gas-phase reaction Zr(MeCp)Br3 → Zr(MeCp)Br2 + Br by ωB97M-V//PBE0-D3(BJ) (remark: not checked against measurements) => ΔH_diss(298 K) of the bond 379.7 kJ/mol, reaction free energy at 298 K and 1 bar 336 kJ/mol, reaction free energy at 500 K and 1 bar 305 kJ/mol, reaction free energy at 700 K and 1 bar 275 kJ/mol
monoclinic ZrO2 [P21/c], Rh substitutional on Zr (Rh_Zr), net spin 1 μB at charge -4 and 0 μB at charge -5, in a metastable form at charge -5 by DD-r²SCAN (remark: one charge is never the lowest (negative U); it has rearranged away from the named sites; a lower electronic state was found; such values missed their lab check) => vertical excitation energy from the defect level to the CBM, initial charge state -5 1.85 eV
gas-phase reaction Ir(acac)3 → Ir(acac)2(CH3) + CH3C(O)CHCO, acac: acetylacetonate by rev-vdW-DF2//PBE0-D3(BJ) (remark: not checked against measurements) => 298 K enthalpy of reaction 208.2 kJ/mol
a-In–Ga–Zn–O with cation ratio In:Ga:Zn = 1:1:4, O atom (bonded to 3 In and 1 Zn; 2.80 Å from the defect) at interstitial H (charge +1; as a hydroxyl; nearest metals Ga at 2.5 Å, Zn at 2.5 Å, Zn at 2.6 Å, Zn at 2.7 Å and In at 2.8 Å) by DFT (r2SCAN) (remark: not checked against measurements; a learned potential made the glass; without the cell's charged background, about 0.2 eV higher per unit of positive charge; with the core hole its sign may differ) => O 1s binding energy shift in the initial-state approximation, relative to the O mean in the pristine film -0.07 eV, initial-state O 1s core-level shift (CLS) from the same atom's binding energy in the pristine structure 0.06 eV
reaction Mo((CH3)3CN)2Cl2* + H* → Mo((CH3)3CN)2Cl* + HCl* on Mo(110) by optB88-vdW//rev-vdW-DF2 (remark: the same calculation in rev-vdW-DF2 missed its lab check; probably too high; only an estimate, as no saddle converged) => activation energy relative to the separately adsorbed reactants 2.43 eV
CH2CC* → CHCC* + H* step on the Si-terminated PtSi(011) slab (axes b < a < c) by harmonic transition-state theory on rev-vdW-DF2 (remark: this method missed its lab check on barriers; the barrier may be too low, as DFT didn't follow the whole path) => 200 °C forward rate constant, log10(k/s⁻¹) -3.8, 300 °C forward rate constant, log10(k/s⁻¹) -0.9, 400 °C forward rate constant, log10(k/s⁻¹) 1.2, log₁₀(k_−1/s⁻¹), reverse step, per site with θ = 1 for each reacting adsorbate, T = 300 °C 4.5
orthorhombic Ni5Al3 [Cmmm], Al antisite on the Ni site (Al_Ni), site of multiplicity 4 and symmetry ..2/m, with the a axis shorter than b by PBEsol + dilute-defect thermodynamics (remark: not checked against measurements) => E_f^eff (300 °C, stoichiometric) 1.30 eV, E_f^eff (300 °C, 0.2 at.% excess Al) 0.86 eV, E_f^eff (300 °C, 0.2 at.% excess Ni) 1.74 eV
a-In–Ga–Zn–O with cation ratio In:Ga:Zn = 1:3:2, O atom (neighbours Ga at 1.83 Å (which has 4 O), Ga at 1.84 Å (5 O), Zn at 1.98 Å (4 O); 3.17 Å from the defect) at an O vacancy holding one H (charge +1; as H on metal; the missing O was bonded to 1 In and 2 Ga; nearest metals Ga at 1.8 Å, In at 2.1 Å, Ga at 2.8 Å, Ga at 3.2 Å and Ga at 3.2 Å) by r²SCAN ΔSCF (remark: not checked against measurements; a learned potential made the glass; without the cell's charged background, about 0.2 eV higher per unit of positive charge) => O 1s core-level binding energy shift relative to the O average in the defect-free film 0.24 eV
amorphous-phase In2O3, O atom (bonded to 4 In at 2.13 to 2.34 Å), defect-free, quenched sample 1 by LAK on r²SCAN geometries (remark: such values missed their lab check; a learned potential made the glass) => ¹⁷O C_Q -1.94 MHz
polar orthorhombic (space group No. 29) Hf0.5Zr0.5O2 with Ge on 6.25% of cation sites and uncompensated V_O on 1.56% of the O sublattice, stress-free, one quasi-random Hf15Zr15Ge2O63 cell, single domain, axis 1 the long one and 3 along the polarization as counted from fluorite by r²SCAN+rVV10 (remark: not checked against measurements) => elastic stiffness C11 346 GPa, elastic stiffness C22 369 GPa, elastic stiffness C33 362 GPa, elastic stiffness C23 121 GPa, elastic stiffness C13 100 GPa, elastic stiffness C12 130 GPa
a-In–Ga–Zn–O with cation ratio In:Ga:Zn = 2:1:3, Zn atom (bonded to 5 O; 3.72 Å from the defect) at an O vacancy holding one H (charge +1; as H on metal; the missing O was bonded to 2 In and 2 Zn; nearest metals In at 1.9 Å, Zn at 1.9 Å, In at 2.4 Å, Zn at 2.4 Å and Zn at 3.7 Å) by DFT (r2SCAN) (remark: not checked against measurements; a learned potential made the glass; without the cell's charged background, about 0.2 eV higher per unit of positive charge; with the core hole its sign may differ) => Zn 1s binding energy shift in the initial-state approximation, relative to the Zn mean in the pristine film -0.13 eV, initial-state Zn 1s core-level shift (CLS) from the same atom's binding energy in the pristine structure 0.03 eV
zinc-blende SiGe [F-43m], interstitial F, an ordered alloy, in its lowest form at each charge by hybrid DFT (HSE06) (remark: not checked against measurements) => lowest eigenvalue of the elastic dipole tensor in charge state -1, with the Fermi level at the VBM (positive for lattice expansion) 1.4 eV, elastic dipole P_mid (intermediate eigenvalue, positive for outward expansion of the crystal), charge -1, EF = VBM 4.1 eV, P1 in the -1 charge state for EF = Ev (elastic dipole principal values ordered P1 ≥ P2 ≥ P3, positive for dilatation of the crystal) 4.1 eV